Task: estimate the r2SCAN result for CaEuS2 [P4/mmm].
Answer: formation energy -2.44 eV/atom

As measured, CuZn (Pm-3m) has a formation enthalpy of -24.1 kJ/mol, or -0.125 eV/atom (ordered).
Task: estimate the r2SCAN result for beta-brass (CuZn) [Pm-3m].
Answer: formation energy -0.11 eV/atom

Q: What does r2SCAN give for CaRh2Zn3 [P6/mmm]?
A: The net magnetic moment is 0.00 μB/atom.

Task: estimate the the learned potential PET-MAD, at its own relaxed structure and not DFT's result for Mg2OCl2 [I4/mmm].
Answer: volume, as a learned potential alone relaxes it 19.09 Å³ per atom, formation energy, as a learned potential alone relaxes it -2.278 eV per atom and energy above rivals, as a learned potential alone relaxes it 214 meV per atom